Computed values

Calculations on the 2D heterostructure antimonene/GaGeTe with r2SCAN+rVV10 with HSE06 band edges (remark: this method failed a lab check: barrier for holes) yield a VBM of GaGeTe relative to antimonene of -0.459 eV.
Calculations on I4/mmm In(110) on Pm-3m Sr3SnO(110), fit 3 with r2SCAN+rVV10 yield a W_sep of 1.24 J/m², a shortest distance across the interface of 2.55 Å and a ΔΦ (In relative to Sr3SnO) of 2.20 eV.